Simulation summary

Al2B2N3P (space group P-6m2) was studied in rVV10, where its E_form equals 0.93 eV atom⁻¹.
Within WC, a sheet of In2SeS is found to have an E_form of -0.49 eV atom⁻¹.
ZrMoSn2S4Se4 (space group P3m1, trigonal) was studied in LDA (remark: doubtful: it includes the strain energy of another functional's geometry), where its E_form equals -0.66 eV atom⁻¹.
Within PW91, BaPbHf2O6 (space group P4/mmm, tetragonal) is found to have an E_form of -3.06 eV atom⁻¹.
Within PBE, AgGaSn2O6 (space group R3, rhombohedral) (remark: doubtful: it includes the strain energy of another functional's geometry) is found to have an E_form of -1.17 eV atom⁻¹.
Within PW91, WSe3 (space group Pm-3m, cubic) (remark: doubtful: it includes the strain energy of another functional's geometry) is found to have an E_form of 0.20 eV atom⁻¹.
Within PET-OMAD-S (machine-learned potential), In2AlGaP4 (space group P3m1, trigonal) is found to have an E_form of -0.31 eV atom⁻¹.
Ni7Ru (space group Im-3m, cubic) was studied in PBEsol, where its E_form equals 0.19 eV atom⁻¹.
Sr4RuFeO8 (space group Cmmm, orthorhombic) was studied in PBE+U, where its E_form equals -2.58 eV atom⁻¹.
Within r2SCAN, Co3NiSi4 (space group R3, rhombohedral) (remark: doubtful: it includes the strain energy of another functional's geometry) is found to have an E_form of -0.48 eV atom⁻¹.
Mg2Cd2HgSe5 (space group P3m1, trigonal) was studied in PBEsol (remark: doubtful: it includes the strain energy of another functional's geometry), where its E_form equals -0.74 eV atom⁻¹.
Within PBE, Ca3SSe2 (space group P-6m2, hexagonal) (P-6m2 order with 25% unlike pairs) is found to have an E_form of -1.99 eV atom⁻¹.
Within r2SCAN, Hf2Si3CGe4 (space group R3m) (remark: doubtful: it includes the strain energy of another functional's geometry) is found to have an E_form of 0.30 eV atom⁻¹.
ordered GaTe0.5Se0.5 (space group Pbcm, orthorhombic) was studied in PBE, where its E_form equals -0.34 eV atom⁻¹.
LiRu6P4 (space group P-6m2, hexagonal) was studied in r2SCAN, where its E_form equals -0.57 eV atom⁻¹.
Ru2Ni (space group P4/nmm, tetragonal) was studied in MACE-MPA-0 (machine-learned potential), where its E_form equals 0.11 eV atom⁻¹.
Within PBE, BaSrTiSnO6 (space group Pmm2, orthorhombic) (remark: doubtful: it includes the strain energy of another functional's geometry) is found to have an E_form of -2.55 eV atom⁻¹.
CoZn2Ta2O8 (space group C2/c) was studied in PBE+U, where its E_form equals -2.55 eV atom⁻¹.
Within vdW-DF-cx, TaWMoP3 (space group Cm, monoclinic) is found to have an E_form of -0.69 eV atom⁻¹.
Gd2CF2 (space group P-3m1, trigonal) was studied in PBEsol, where its E_form equals -2.40 eV atom⁻¹.
Within SevenNet-l3i5 (machine-learned potential), MnCoNi2B4 (space group Pm, monoclinic) is found to have an E_form of -0.33 eV atom⁻¹.
PtIn2 (space group Fm-3m, cubic) was studied in PBE, where its E_form equals -0.47 eV atom⁻¹.
Within SevenNet-l3i5 (machine-learned potential), In2Al5As7 (space group I-4m2, tetragonal) is found to have an E_form of -0.41 eV atom⁻¹.
Sr2PbZrO6 (space group Fm-3m, cubic) was studied in MACE-MPA-0 (machine-learned potential), where its E_form equals -2.57 eV atom⁻¹.